With r²SCAN+rVV10 with HSE06 band edges, we obtain for PdS(110)/YF3(010) a valence-band edge of PdS above that of YF3 of 3.55 eV and a conduction-band edge of PdS above that of YF3 of -5.88 eV.